Simulation summary

## BiGaHfSnO8 [#44]
r²SCAN results
shear elastic modulus: 89 GPa
Young's modulus: 231 GPa

## LaIr2Si2 [I4/mmm], (001) surface, another cut
r²SCAN+rVV10 results
E_surf: 1.7 J/m^2

## Mn3Al2B [#213]
r²SCAN results
largest atomic magnetic moment: 2.58 μB
spontaneous magnetization: 1.25 T
magnitude of the spin polarization at the Fermi level: 10 %
min(E_non-FM) − EFM: 6 meV per magnetic atom

## FeNiP6 [#201]
r²SCAN results
mean atomic volume: 14 Å³/atom

## Re4CN [#187]
PBEsol results
shear elastic modulus: 241 GPa
Young's modulus: 608 GPa

## CrNb2SiO10 [#81]
r²SCAN+rVV10 results
ΔEf: -2.6 eV per atom

## CsGe2SiP3 [#62]
r²SCAN+rVV10 results
ΔEf: -0.3 eV per atom

## YPaO4 [#166]
HSEsol results
calculated energy band gap: 4.0 eV